Computed values

| compound | theory | remark | thermodynamic threshold energy at 0 K [eV] |
|---|---|---|---|
| gas-phase ion-pair dissociation e⁻ + NbH4 → NbH3⁺ + H⁻ + e⁻ | r2SCAN-D4//ωB97X-D3(BJ) | not checked against measurements | 10.14 |
| the gas-phase ion-pair formation e⁻ + AlH2(NEtMe2) → AlH2⁻ + NEtMe2⁺ + e⁻ | B2GP-PLYP-D3(BJ)//ωB97X-D3(BJ) | not checked against measurements | 7.81 |